Simulation summary

[r2SCAN+rVV10] Ac2TeSe2 (P-3m1, #164): in-plane (ab) electron effective mass = 0.50 m_e, conduction-band effective mass along c = 0.38 m_e
[r²SCAN] Y2RhSi3 (Fmmm): Drude plasma frequency = 2.20 eV, rms band velocity at the Fermi level = 4.05 ×10⁵ m/s, bulk resistivity × electron mean free path = 43.5 ×10⁻¹⁶ Ω m², smallest intraband plasma frequency = 2.01 eV, maximum Drude plasma frequency = 2.53 eV, ρ × λ (best axis) = 33.0 ×10⁻¹⁶ Ω m²
[r²SCAN] MoFePt4 (C2/m): per-atom electron population of the occupied Mo(4d) states = 5.2, DOS-weighted average of E − EF over occupied Mo 4d states = -3.13 eV, per-atom electron population of the occupied Fe(3d) states = 6.4, DOS-weighted average of E − EF over occupied Fe 3d states = -3.61 eV, per-atom electron population of the occupied Pt(5d) states = 8.9, DOS-weighted average of E − EF over occupied Pt 5d states = -3.78 eV
[r2SCAN+rVV10] Rb4AgAuBi2 (C2/m): per-atom electron population of the occupied Bi(6s) states = 1.8, barycentre of the filled part of the Bi 6s band referenced to the valence band edge Ev = -9.84 eV, per-atom electron population of the occupied Bi(6p) states = 4.4, barycentre of the filled part of the Bi 6p band referenced to the valence band edge Ev = -0.99 eV
[r²SCAN] Mn5MoTi4 (P4/mmm, #123): incompressibility = 151 GPa
[r²SCAN] RhMgLiF6 (P4_2nm, #102): electric field gradient (EFG) Vzz at lithium nuclei = 0.032 ×10²¹ V/m², lithium electric field gradient (EFG) asymmetry parameter = 0.80, Li quadrupolar coupling magnitude = 0.031 MHz, highest zero-field quadrupole resonance frequency of the Li nuclei = 0.017 MHz, electric field gradient (EFG) Vzz at magnesium nuclei = 0.59 ×10²¹ V/m², magnesium electric field gradient (EFG) asymmetry parameter = 0.56
[r2SCAN+U] CoCs2SiO4 (Cmc2_1, #36): 11 component of the elastic stiffness tensor in Voigt notation = 104 GPa, 12 component of the elastic stiffness tensor in Voigt notation = 27.0 GPa, 13 component of the elastic stiffness tensor in Voigt notation = 21.7 GPa, 22 component of the elastic stiffness tensor in Voigt notation = 45.4 GPa, 23 component of the elastic stiffness tensor in Voigt notation = 27.5 GPa, 33 component of the elastic stiffness tensor in Voigt notation = 69.0 GPa
[HSE] GdO(OH) (P21/m): calculated Eg (direct) = 5.59 eV